Calculated properties

derived from DFT (r2SCAN) predicts that thallium(III) sulfide (space group Cc) has a band gap of the r2SCAN run from which G0W0 starts of 1.30 eV.

derived from DFT (r2SCAN) gives Mg2GeSiN4 (space group Pc) a band gap of the r2SCAN run from which G0W0 starts of 4.10 eV.

DFT (r2SCAN) gives FeTiSbO6 (space group P4_2nm) a band gap of the r2SCAN run from which G0W0 starts of 1.64 eV.

DFT (r2SCAN) gives Na4CuO3 (space group Cc) (start: r²SCAN) a band gap of the r2SCAN run from which G0W0 starts of 1.02 eV.

derived from DFT (r2SCAN) predicts that Li2Sr9Zn4O14 (space group C2/m) has a band gap of the r2SCAN run from which G0W0 starts of 2.64 eV.

derived from DFT (r2SCAN) predicts that LiTaO2 (space group P6_3/mmc) has a band gap of the r2SCAN run from which G0W0 starts of 2.13 eV.

derived from DFT (r2SCAN) gives LiHo3GeS7 (space group P6_3) (remark: 4f levels left out) a band gap of the r2SCAN run from which G0W0 starts of 2.43 eV.

derived from DFT (r2SCAN) predicts that magnesium tin nitride (space group I-42d) has a band gap of the r2SCAN run from which G0W0 starts of 1.50 eV.

DFT (r2SCAN) predicts that FeZrSbO6 (space group P4_2nm) has a band gap of the r2SCAN run from which G0W0 starts of 1.79 eV.

derived from DFT (r2SCAN) gives Ca4HgO5 (space group C2/m) a band gap of the r2SCAN run from which G0W0 starts of 2.04 eV.

derived from DFT (r2SCAN) predicts that Sr5Nb4O15 (space group P-3c1) has a band gap of the r2SCAN run from which G0W0 starts of 3.47 eV.

derived from DFT (r2SCAN) predicts that indium sulfide (space group R-3c) has a band gap of the r2SCAN run from which G0W0 starts of 1.07 eV.

derived from DFT (r2SCAN) gives Hg2Cd2ZnSe5 (space group I-4m2) a band gap of the r2SCAN run from which G0W0 starts of 0.32 eV.

derived from DFT (r2SCAN) gives Ag2CdSiSeS3 (space group Cm) a band gap of the r2SCAN run from which G0W0 starts of 1.20 eV.

derived from DFT (r2SCAN) gives CsCuO (space group I4/mmm) a band gap of the r2SCAN run from which G0W0 starts of 1.30 eV.

DFT (r2SCAN) predicts that delafossite cuprous chromite (start: r²SCAN) has a band gap of the r2SCAN run from which G0W0 starts of 1.94 eV.

derived from DFT (r2SCAN) gives CuCd2InSe4 (space group I-42m) a band gap of the r2SCAN run from which G0W0 starts of 0.28 eV.

derived from DFT (r2SCAN) gives HgCd2Te3 (space group Cc) a band gap of the r2SCAN run from which G0W0 starts of 0.58 eV.

derived from DFT (r2SCAN) predicts that SrP (space group P-62m) has a band gap of the r2SCAN run from which G0W0 starts of 0.77 eV.

derived from DFT (r2SCAN) predicts that Cd2Ge2As3P (space group C2) has a band gap of the r2SCAN run from which G0W0 starts of 0.37 eV.

derived from DFT (r2SCAN) predicts that Cd4Te2SeS (space group I-4) has a band gap of the r2SCAN run from which G0W0 starts of 1.10 eV.

derived from DFT (r2SCAN) gives Y3CuGeSe7 (space group P63) a band gap of the r2SCAN run from which G0W0 starts of 1.48 eV.

derived from DFT (r2SCAN) gives Bi2S6O21 (space group P-1) a band gap of the r2SCAN run from which G0W0 starts of 4.92 eV.

derived from DFT (r2SCAN) gives Tl2HgSnTe4 (space group I-42m) a band gap of the r2SCAN run from which G0W0 starts of 0.24 eV.

derived from DFT (r2SCAN) predicts that LiGaO2 (space group Pna21) has a band gap of the r2SCAN run from which G0W0 starts of 3.97 eV.

derived from DFT (r2SCAN) predicts that indium oxyhydroxide (space group Pmn2_1) has a band gap of the r2SCAN run from which G0W0 starts of 2.55 eV.

derived from DFT (r2SCAN) predicts that Bi2Au4O5 (space group Pnna) has a band gap of the r2SCAN run from which G0W0 starts of 1.27 eV.

derived from DFT (r2SCAN) predicts that monoclinic Cu2SiS3 has a band gap of the r2SCAN run from which G0W0 starts of 1.61 eV.

derived from DFT (r2SCAN) gives Cu2GaAlS4 (space group I-4) a band gap of the r2SCAN run from which G0W0 starts of 1.68 eV.